formula; space group; system; functional; remark; electron effective mass [m_e]
SnSi4C5; R3m; +1.2% biaxial strain in the (11-20) plane; GFN1-xTB (tight binding); doubtful; 0.67
Zn₅S₄Se; I4̄m2; (001)-plane biaxial strain: -2.4%; mBJ; -; 0.26
SnGeC₁₄; P4̄2m; -; GFN1-xTB (tight binding); -; 0.47
W₂TeO₉; Cmmm; +3% shear deformation between [100] and [001]; PBE; doubtful; 0.26
Bi₃SbS₃Te₃; R3m; -; r2SCAN; -; 0.56
ZrHfPbBaO₆; Pmmm; uniaxial strain ε = -1% along [010]; PBEsol; doubtful; 0.62
tungsten molybdenum selenide WMoSe₄; P6̄m2; -; PBE+D3(BJ); -; 0.49
Ca₆Sb₃Br₂Cl; P31m; -; r2SCAN; -; 0.35
lanthanum scandium aluminum oxide La₂ScAlO₆; I4/m; -; PBEsol; -; 0.67
mercury monobromide; I4/mmm; -; LDA; -; 0.34
vanadium tantalum oxide VTaO₄; Cmc2₁; -; BLYP; -; 1.42
Ga₅P₄As; I4̄m2; -; PBE; -; 0.08
indium chloride In₅Cl₉; R3̄c; (0001)-plane biaxial strain: +1.2%; PBEsol; -; 0.58
barium lead titanium oxide BaPbTi₂O₆; I4mm; (001)-plane biaxial strain: +0.8%; PBEsol; doubtful; 0.67
lithium silver chloride LiAgCl₂; R3̄m; uniaxial strain ε = -3% along [0001]; PBE+D3(BJ); -; 0.38
Sr₁₀As₅ClBr₄; R3̄m; -; PBE; -; 0.22